DFT results

1. SbNS2Cl6 [Immm], at 0.5 GPa: HSE06+D3 calculated smallest direct gap 2.922 eV
2. SrMgGa2 [R3m]: SevenNet-l3i5 (machine-learned potential) formation energy -0.28 eV per atom
3. Sn₃GeS₂Se₆ [P3m1, no. 156], (0001) plane strained biaxially by -0.8%: r2SCAN+D3(BJ) lowest optical phonon at the zone centre (negative if imaginary) 15.53 cm⁻¹
4. Al₂GaScN₄ [Pmm2, no. 25], (001) plane strained biaxially by +1.5%: DFT (r2SCAN) lattice constant a 3.245 Å, lattice constant b 6.506 Å, lattice constant c 4.452 Å, density 3.969 g/cm³, mean distance to the nearest neighbour 1.941 Å, shortest distance from Al to its first shell of neighbours 1.915 Å
5. InHf₂C MAX phase [P6₃/mmc, no. 194], P = 8 GPa: DFT (r2SCAN) change in volume -5.025 %
6. Ga₂Cu₂STe₃ [C2, no. 5]: N12 transverse speed of sound in a polycrystal 2.214 km/s, elastic Debye temperature 252.8 K
7. HfZrSnS6 [R3], on the lattice of HfTiSnS6: r2SCAN+D3(BJ) calculated band gap 0.88 eV
8. Al₂GaInSb₄ [P3m1, no. 156]: SCAN+rVV10 (remark: doubtful: the cell isn't fully relaxed) formation energy -0.14 eV per atom